First-principles data

formula, space group, functional, formation energy [eV per atom]
InCs₃S₃, #12, r2SCAN+rVV10, -1.32
K2In2B2P4O16(OH)2, P-1, r²SCAN, -2.30